First-principles data

According to rVV10, MnBr2 [C2/m] (under biaxial strain of +1.6% in the (001) plane) (remark: doubtful) has an electron effective mass of 2.04 m₀.

At the r²SCAN level, Sn2GeSiO8 [Imm2] shows an electron effective mass of 0.27 m₀.

According to mBJ, Ga2BSbAs2 [P3m1] has an electron effective mass of 0.22 m₀.

According to GGA-PBE, Ti2Si3C5 [P3m1] (uniaxial [1-100] strain of +2.4%) (remark: doubtful) has an electron effective mass of 0.81 m₀.

According to GGA-PBE, a two-dimensional structure of In2AlGaSe2Te2 has an electron effective mass of 0.19 m₀.

At the r²SCAN level, CsO3Cl [Pnma] (+3.6% (001) biaxial strain, out-of-plane dimension fixed) shows an electron effective mass of 2.16 m₀.

At the PBE+D3(BJ) level, ordered Sb2S1.5Se1.5 [P21/m] (under biaxial strain of +1% in the (001) plane) shows an electron effective mass of 0.40 m₀.

According to GLLB-SC, MgZnO2 [Pm] has an electron effective mass of 0.34 m₀.

At the DFT-LDA level, BiCu3S3 [R-3] shows an electron effective mass of 0.19 m₀.

At the GGA-PBEsol level, Ba2YInSe5 [Cmc21] (+1.5% biaxial strain in the (001) plane) shows an electron effective mass of 0.20 m₀.

According to GFN1-xTB (tight binding), 21R-SiC [R3m] (+1.2% biaxial strain in the (0001) plane) has an electron effective mass of 0.58 m₀. In experiments on unstrained SiC (α, wurtzite, P63mc), the electron mass is 0.6 m_e.

At the DFT-LDA level, SrCaTiSnO6 [I-4] shows an electron effective mass of 0.64 m₀.

At the GGA-PBE level, LiAlS2 [Pmmm] shows an electron effective mass of 0.52 m₀.

At the mBJ level, MgZn2O3 [P3m1] shows an electron effective mass of 0.42 m₀.

At the GGA-PBE level, Pb6Se5Te [P3m1] shows an electron effective mass of 0.23 m₀.

According to DFT-LDA, ordered Cd0.5Zn0.5S [P3m1] has an electron effective mass of 0.14 m₀.